DFT results

compound & system & theory & remark & reaction energy for chemisorption from the gas, with reaction at the surface (negative = exothermic) [eV] \\
\hline
MeSO3H adsorbed on dried amorphous SiO2, with strained, exposed Si and 1.4 free OH per nm² & coverage 0.69 per nm², reacted: split into CH3SO3 (on Si) and H (on O), 1 O-H bond opened & rev-vdW-DF2//r2SCAN+rVV10 & the same calculation in r2SCAN+rVV10 missed its lab check; one small patch, and a learned potential made the glass; the surface is metastable, as it has a lower form; other products may be lower & -2.72 \\
ClF3 adsorbed on bare amorphous InGaZnO4 & coverage 0.86 per nm², reacted: split into F2Cl (on In and O) and F (on Zn), 1 Cl-F bond opened & ωB97M-V//r2SCAN+rVV10 & not checked against measurements; one small patch, and a learned potential made the glass; other products may be lower & -2.92 \\
H$_2$ on clean Co(0001) & coverage 1.19 per nm², reacted: split into 2 × H (on Co), 1 H-H bond opened & rev-vdW-DF2 & the same calculation in r2SCAN+rVV10 missed its lab check; other products may be lower & -0.74 \\
SiH$_4$ adsorbed on hydroxylated wurtzite ZnO(0001) with 5.6 bridging OH per nm² & coverage 0.92 per nm², reacted: split into SiH3 (on O) and H (on Zn), 1 Si-H bond opened & ωB97M-V//r2SCAN+rVV10 & not checked against measurements; the slab has an unscreened polarization field; other products may be lower & -1.25 \\